atomic F adsorbed on Cu(100), with half a layer of Cl in fourfold hollows (c(2×2)), adsorbate loading of 0.99 per nm²
functional: r²SCAN+rVV10
shortest interfacial F-Cu bond, adsorbate F to substrate Cu: 2.10 Å